{"formula": "2D heterostructure In2Se3-oct/ZrSeS", "xc": "HSE06 with r2SCAN's spin-orbit shift", "theoretical lower sheet's gap [eV]": 1.38, "theoretical upper sheet's gap [eV]": 1.50}
{"formula": "2D heterostructure BiI3/MoS2", "xc": "HSE06 with r2SCAN's spin-orbit shift", "theoretical lower sheet's gap [eV]": 2.07, "theoretical upper sheet's gap [eV]": 2.16}
{"formula": "2D heterostructure PtTeS/MoTeS", "xc": "HSE06 with r2SCAN's spin-orbit shift", "theoretical lower sheet's gap [eV]": 1.49, "theoretical upper sheet's gap [eV]": 1.23}
{"formula": "2D heterostructure WSeTe/Mo0.75W0.25S2", "xc": "HSE06 with r2SCAN's spin-orbit shift", "theoretical lower sheet's gap [eV]": 2.06, "theoretical upper sheet's gap [eV]": 1.49}
{"formula": "CdCl2 on SnS2", "xc": "HSE06 with r2SCAN's spin-orbit shift", "theoretical lower sheet's gap [eV]": 2.46, "theoretical upper sheet's gap [eV]": 5.39}
{"formula": "2D heterostructure antimonene/MoTeSe", "xc": "HSE06 with r2SCAN's spin-orbit shift", "theoretical lower sheet's gap [eV]": 1.59, "theoretical upper sheet's gap [eV]": 1.47}
{"formula": "2D heterostructure CdBr2/BiTeI", "xc": "HSE06 with r2SCAN's spin-orbit shift", "theoretical lower sheet's gap [eV]": 1.17, "theoretical upper sheet's gap [eV]": 4.38}
{"formula": "2D heterostructure Ca(OH)2/Cu2WS4", "xc": "HSE06 with r2SCAN's spin-orbit shift", "theoretical lower sheet's gap [eV]": 2.48, "theoretical upper sheet's gap [eV]": 5.13}
{"formula": "HfNBr on SnSb2Te4", "xc": "HSE06 with r2SCAN's spin-orbit shift", "theoretical lower sheet's gap [eV]": 0.585, "theoretical upper sheet's gap [eV]": 2.97}
{"formula": "2D heterostructure Mo0.75W0.25Se2/SnSe2", "xc": "HSE06 with r2SCAN's spin-orbit shift", "theoretical lower sheet's gap [eV]": 1.45, "theoretical upper sheet's gap [eV]": 1.78}
{"formula": "PtTe2 on MgAl2S4", "xc": "HSE06 with r2SCAN's spin-orbit shift", "theoretical lower sheet's gap [eV]": 3.02, "theoretical upper sheet's gap [eV]": 0.646}
{"formula": "2D heterostructure Mg(OH)2/WTeS", "xc": "HSE06 with r2SCAN's spin-orbit shift", "theoretical lower sheet's gap [eV]": 1.65, "theoretical upper sheet's gap [eV]": 4.69}
{"formula": "SnSe2 on Cu2WS4", "xc": "HSE06 with r2SCAN's spin-orbit shift", "theoretical lower sheet's gap [eV]": 2.48, "theoretical upper sheet's gap [eV]": 1.45}
{"formula": "2D heterostructure SnSe2/Bi2Se3", "xc": "HSE06 with r2SCAN's spin-orbit shift", "theoretical lower sheet's gap [eV]": 0.915, "theoretical upper sheet's gap [eV]": 1.45}
{"formula": "2D heterostructure SnSe2/In2Se3-tet", "xc": "HSE06 with r2SCAN's spin-orbit shift", "remark": "unreliable, as it has next to no gap", "theoretical lower sheet's gap [eV]": 1.50, "theoretical upper sheet's gap [eV]": 1.45}
{"formula": "2D heterostructure InOBr/MoSTe", "xc": "HSE06 with r2SCAN's spin-orbit shift", "theoretical lower sheet's gap [eV]": 1.49, "theoretical upper sheet's gap [eV]": 3.65}
{"formula": "2D heterostructure Mo0.5W0.5S2/PtSSe", "xc": "HSE06 with r2SCAN's spin-orbit shift", "theoretical lower sheet's gap [eV]": 2.11, "theoretical upper sheet's gap [eV]": 2.05}
{"formula": "2D heterostructure PtTeS/ZrNBr", "xc": "HSE06 with r2SCAN's spin-orbit shift", "theoretical lower sheet's gap [eV]": 2.58, "theoretical upper sheet's gap [eV]": 1.23}
{"formula": "PtTe2 on HfSSe", "xc": "HSE06 with r2SCAN's spin-orbit shift", "remark": "unreliable, as it has next to no gap", "theoretical lower sheet's gap [eV]": 1.41, "theoretical upper sheet's gap [eV]": 0.646}
{"formula": "2D heterostructure CaFI/TiNBr", "xc": "HSE06 with r2SCAN's spin-orbit shift", "theoretical lower sheet's gap [eV]": 1.60, "theoretical upper sheet's gap [eV]": 5.25}
{"formula": "HfNBr on WSi2N4", "xc": "HSE06 with r2SCAN's spin-orbit shift", "theoretical lower sheet's gap [eV]": 2.73, "theoretical upper sheet's gap [eV]": 2.97}
{"formula": "MoSeTe on ZrSSe", "xc": "HSE06 with r2SCAN's spin-orbit shift", "remark": "unreliable, as it has next to no gap", "theoretical lower sheet's gap [eV]": 1.38, "theoretical upper sheet's gap [eV]": 1.59}
{"formula": "2D heterostructure YOI/WTeS", "xc": "HSE06 with r2SCAN's spin-orbit shift", "theoretical lower sheet's gap [eV]": 1.65, "theoretical upper sheet's gap [eV]": 4.44}
{"formula": "2D heterostructure GeH/ZrNBr", "xc": "HSE06 with r2SCAN's spin-orbit shift", "theoretical lower sheet's gap [eV]": 2.58, "theoretical upper sheet's gap [eV]": 1.95}
{"formula": "2D heterostructure WTeSe/WSSe", "xc": "HSE06 with r2SCAN's spin-orbit shift", "theoretical lower sheet's gap [eV]": 1.90, "theoretical upper sheet's gap [eV]": 1.49}
{"formula": "2D heterostructure Ca(OH)2/WTeS", "xc": "HSE06 with r2SCAN's spin-orbit shift", "theoretical lower sheet's gap [eV]": 1.65, "theoretical upper sheet's gap [eV]": 5.13}
{"formula": "2D heterostructure LaOBr/PtS2", "xc": "HSE06 with r2SCAN's spin-orbit shift", "theoretical lower sheet's gap [eV]": 2.62, "theoretical upper sheet's gap [eV]": 5.54}
{"formula": "LaOCl on phosphorene", "xc": "HSE06 with r2SCAN's spin-orbit shift", "theoretical lower sheet's gap [eV]": 1.55, "theoretical upper sheet's gap [eV]": 5.90}
{"formula": "YOI on SiH", "xc": "HSE06 with r2SCAN's spin-orbit shift", "theoretical lower sheet's gap [eV]": 2.91, "theoretical upper sheet's gap [eV]": 4.44}
{"formula": "2D heterostructure Mo0.5W0.5Se2/HfS2", "xc": "HSE06 with r2SCAN's spin-orbit shift", "theoretical lower sheet's gap [eV]": 2.01, "theoretical upper sheet's gap [eV]": 1.76}
{"formula": "2D heterostructure In2Se3-tet/HfNI", "xc": "HSE06 with r2SCAN's spin-orbit shift", "theoretical lower sheet's gap [eV]": 1.37, "theoretical upper sheet's gap [eV]": 1.50}
{"formula": "2D heterostructure BN/MgAl2S4", "xc": "HSE06 with r2SCAN's spin-orbit shift", "theoretical lower sheet's gap [eV]": 3.02, "theoretical upper sheet's gap [eV]": 5.65}